1. hcp Ag in P63/mmc: DFT-r2SCAN 300 K resistivity of 8-nm-wide square nanowires from r2SCAN, corrected for spin-orbit interaction where applicable 9.5 μΩ·cm, electron Drude lifetime τD at T = 300 K from r2SCAN, with spin–orbit correction if any 29.3 fs, phonon-limited resistivity at 77 K from the Ziman formula (r2SCAN, including any spin-orbit correction) 0.38 μΩ·cm, Drude plasma frequency from r2SCAN, SOC-corrected where applicable 9.25 eV, phonon-limited TCR at 300 K (r2SCAN, including any SOC correction) 0.347 % per K, resistivity anisotropy ρ_max/ρ_min (r2SCAN, with any spin-orbit correction) 1.01
2. Cu3AsS4 in P-43m, cubic: DFT-r2SCAN 300 K resistivity of 8-nm-wide square nanowires from r2SCAN, corrected for spin-orbit interaction where applicable 123.7 μΩ·cm, electron Drude lifetime τD at T = 300 K from r2SCAN, with spin–orbit correction if any 15.0 fs, phonon-limited resistivity at 77 K from the Ziman formula (r2SCAN, including any spin-orbit correction) 10.38 μΩ·cm, Drude plasma frequency from r2SCAN, SOC-corrected where applicable 2.13 eV, phonon-limited TCR at 300 K (r2SCAN, including any SOC correction) 0.372 % per K, resistivity anisotropy ρ_max/ρ_min (r2SCAN, with any spin-orbit correction) 1.00
3. Sc4GaS3 in Cmmm, orthorhombic, spin-orbit: if heavy: DFT-r2SCAN 300 K resistivity of 8-nm-wide square nanowires from r2SCAN, corrected for spin-orbit interaction where applicable 38.7 μΩ·cm
4. TbB2 in P6/mmm: DFT-r2SCAN 300 K resistivity of 8-nm-wide square nanowires from r2SCAN, corrected for spin-orbit interaction where applicable 28.5 μΩ·cm, electron Drude lifetime τD at T = 300 K from r2SCAN, with spin–orbit correction if any 10.4 fs, phonon-limited resistivity at 77 K from the Ziman formula (r2SCAN, including any spin-orbit correction) 1.72 μΩ·cm, Drude plasma frequency from r2SCAN, SOC-corrected where applicable 5.32 eV, phonon-limited TCR at 300 K (r2SCAN, including any SOC correction) 0.456 % per K, electrical resistivity anisotropy ratio (max/min) 1.16